Calculated properties

1. Na2MgAlF7 weberite, S substituting for F (S(F)) (next to 1 Al), 1 out of 28: HSE06 lattice constant a 7.131 angstrom, b-axis length 10.04 angstrom, unit-cell edge length c 7.504 angstrom, average distance from the dopant site to its nearest neighbor 2.321 angstrom, ΔV/V (per-atom volumes) 3.232 %
2. La-Rh-Pt-In compound La3RhPt2In3 in P-62m, #189, (10-10) surface, 19.9 Å thick layer: r2SCAN workfunction 3.00 eV